CCSD(T)//ωB97X-D3(BJ) run on gas-phase dissociative ionization e⁻ + nPrOH → CH3CH2CHOH⁺ + H + 2 e⁻, parent molecule: 1-propanol finished: thermodynamic threshold (T = 0 K) = 10.57 eV
HSE06+D3(BJ) run on an S vacancy near the interface of amorphous SiO2 on monolayer MoS2, 1.5 Å into the monolayer MoS2 from interface 2, at a site bonded to 3 Mo, Fermi level at the VBM of monolayer MoS2, against orthorhombic S8 (remark: one site in one model; the defect moves or rebonds away from this site; includes a wider rearrangement of the stack; not converged with the cell's size; not checked against measurements) finished: E^f (q = +2) = 3.32 eV
HSE06 hybrid DFT run on a C dangling bond (backed by three Si) near the interface of SiO2 on the polar faces of 4H-SiC, 0.8 Å into the 4H-SiC from interface 2, the C face, (000-1), of 4H-SiC against SiO2, total charge +1, reaction: C-H + H on an anion → bare C + H2 (remark: one path at one site in one model; this method missed its lab check) finished: forward activation energy = 3.89 eV, Ea,rev = 0.43 eV, reaction energy = 3.46 eV
r2SCAN meta-GGA run on β-silicon nitride, antimony atom occupying a nitrogen lattice site (Sb_N), most stable geometry for each charge state (remark: not checked against measurements) finished: lowest of the three principal elastic dipole components, charge -2, Fermi level pinned to the VBM (positive = lattice dilation) = 8.7 eV, middle eigenvalue of the elastic dipole tensor, charge state -2, EF at the valence band maximum (positive for lattice expansion) = 27.8 eV, maximum eigenvalue of the elastic dipole tensor Pij for q = -2 and EF = E_VBM (positive = expansive) = 36.6 eV
CCSD(T)//ωB97X-D3(BJ) run on the gas-phase oxidative addition Ir(MeCp) + H2 → IrH2(MeCp) (remark: the same calculation in ωB97M-V missed its lab check on transition metals' reaction enthalpies; strong spin-orbit coupling is left out) finished: 298 K reaction enthalpy = -276.7 kJ/mol
rev-vdW-DF2 run on reaction Ru(C2H5)Cp(CO)2* + O* → Ru(CH3CH)Cp(CO)2* + OH* on Ru(0001) precovered with 5.0 O per nm², 1.59 nm² surface supercell finished: breaking C-H bond distance at the TS = 1.47 angstrom, H-O bond length in the transition state (forming bond) = 1.34 angstrom, imaginary frequency of the transition state (magnitude, rigid slab) = 1437 cm-1, q_ads(TS), net Bader charge = -1.33 e, ZPE difference between transition state and initial state = -0.20 eV
DFT-LDA run on Y-substituted wurtzite Zn0.67Mg0.33O (cation-site fraction 8.33%) with compensating cation vacancies (cation-site fraction 4.17%), zero pressure, single Zn26Mg16Y4O48 SQS realization, uniform (no nucleation or domain walls) switching through the layered hexagonal structure (remark: not checked against measurements; includes an atom's hop to another site) finished: polarization reversal barrier = 50.1 meV per formula unit, E_reversed − E_initial (dopants fixed in place) = 2.8 meV per formula unit
PBEsol + Boltzmann transport run on calcium nickel germanide (CaNi2Ge2) (I4/mmm) (remark: the same calculation in r2SCAN missed its lab check) finished: EMFP at 295 K, ∥ a (ρλ product / phonon-limited resistivity) = 4.83 nm, electron mean free path λ along c at 295 K, from the ρλ product and the phonon-limited resistivity = 7.31 nm, current-weighted average electronic mean free path in the a direction at 295 K = 5.47 nm, current-weighted electron mean free path along the c axis at 295 K = 7.73 nm
transition-state theory on CCSD(T)//PBE0-D3(BJ) run on gas-phase reaction VO(OiPr)3 → V(O)H(OiPr)2 + Me2CO (remark: not checked against measurements) finished: log10[k∞(200 °C)/s⁻¹] = -8.3, log10[k∞(300 °C)/s⁻¹] = -4.3, log10[k∞(400 °C)/s⁻¹] = -1.5
RPBE run on zinc atom replacing ruthenium at the Σ3 [1-10](112) symmetric tilt grain boundary in RuAl of CsCl type, 0.87 nm² per solute atom (remark: not checked against measurements) finished: minimum segregation energy over all sites, relative to a substitutional site in bulk RuAl (negative if bound) = -0.34 eV
scalar-relativistic r2SCAN run on an isolated pair of neutral Fe and Re atoms, lowest electronic state found finished: energy spacing of the two most stable electronic configurations identified at an interatomic distance of 1.6 Å = 0.64 eV, energy spacing of the two most stable electronic configurations identified at an interatomic distance of 1.8 Å = 0.21 eV, energy spacing of the two most stable electronic configurations identified at an interatomic distance of 2 Å = 0.23 eV
r2SCAN meta-GGA run on non-crystalline InGaZnO4 formed by cooling at 270 kelvin per picosecond, In atom (neighbours O at 2.09, 2.12, 2.12, 2.22, 2.22 and 2.34 Å; nearest metal Ga at 3.13 Å; 4.75 Å from the defect) at an O vacancy (charge +1; the missing O was bonded to 1 In, 1 Ga and 1 Zn; nearest metals Zn at 1.7 Å, Ga at 2.1 Å, In at 2.5 Å, Ga at 3.2 Å and Ga at 3.5 Å) (remark: not checked against measurements; a learned potential made the glass; this method's Ga and In couplings were 30 to 70% too small in two measured radicals; the isotropic part lacks core polarization; this form is never the stable one in HSE06) finished: ¹¹⁵In Fermi contact hyperfine coupling = 70.9 MHz, principal ¹¹⁵In hyperfine coupling constant of least magnitude = 67.3 MHz, intermediate-magnitude principal value of the ¹¹⁵In hyperfine tensor = 67.8 MHz, ¹¹⁵In HFCC (largest-magnitude principal component) = 77.7 MHz